[DFT-LDA] SnGeBi4Se8, sheet: harmonic mean of the directional hole effective masses = 0.459 m_e
[SCAN] trigonal Mg2ZnO3 (magnesium zinc oxide) [#164], biaxially strained by +1% in the (11-20) plane: harmonic mean of the directional hole effective masses = 1.099 m_e
[LAK] AgSbSSe [R3m]: harmonic mean of the directional hole effective masses = 0.181 m_e
[r2SCAN+D3(BJ)] orthorhombic Sn5ZnO6 (tin zinc oxide) [#25], -1% uniaxial strain parallel to [010] (remark: doubtful: the gap is so narrow that the bands may be inverted): harmonic mean of the directional hole effective masses = 0.739 m_e
[DFT (PBE)] trigonal In3Ga2AlN6 (indium gallium aluminum nitride) [#156]: harmonic mean of the directional hole effective masses = 0.175 m_e
[r2SCAN+rVV10] rhombohedral GeCr2SiSe6 [#146] (remark: doubtful): harmonic mean of the directional hole effective masses = 2.689 m_e
[DFT (PBE)] Hf3TiSe8 (hafnium titanium selenide), isolated sheet, uniaxially strained in-plane by -0.5%, normal to a shortest lattice vector (remark: doubtful: the gap is so narrow that the bands may be inverted): harmonic mean of the directional hole effective masses = 0.146 m_e
[r2SCAN+D3(BJ)] orthorhombic lanthanum fluoride [#62], +1% uniaxial strain parallel to [100]: harmonic mean of the directional hole effective masses = 1.422 m_e, strain energy = 0.537 meV/atom, stress along the uniaxial loading direction (positive for tension) = 1.230 GPa
[r2SCAN+D3(BJ)] trigonal Al2SeS [#156], biaxially strained by +3% in the (0001) plane: harmonic mean of the directional hole effective masses = 0.576 m_e, mean biaxial stress (tension positive) = 3.669 GPa
[DFT-LDA] tetragonal Mg2Zn3O5 (magnesium zinc oxide) [#119], uniaxial strain ∥ [001]: +1.5%, transverse dimensions constant: harmonic mean of the directional hole effective masses = 0.799 m_e
[DFT (PBE)] Pb3Zr2TiO9 [Amm2], at 6 GPa: harmonic mean of the directional hole effective masses = 0.540 m_e
[r2SCAN meta-GGA] rhombohedral GaAl4P5 (gallium aluminum phosphide) [#160], biaxially strained by +3% in the (0001) plane: harmonic mean of the directional hole effective masses = 0.336 m_e